Calculated properties

formula, symmetry, theory, refractive index at long wavelengths, electronic permittivity, refractive index at 589 nm, birefringence at long wavelengths, birefringence at 589 nm, Abbe number
CeK2RbI6, #146, r2SCAN+U shifted to the HSE06 gap, 1.66, 2.74, 1.68, 0.000, 0.000, 36
InMgAg2F7, #74, r2SCAN shifted to the HSE06 gap, 1.55, 2.39, 1.56, 0.007, 0.007, 54
Ca7H12At2, #174, r2SCAN shifted to the HSE06 gap + SOC, 2.14, 4.59, 2.24, 0.030, 0.046, 16
RbAuSe2O8, #12, r2SCAN shifted to the HSE06 gap, 1.86, 3.44, 1.91, 0.235, 0.279, 21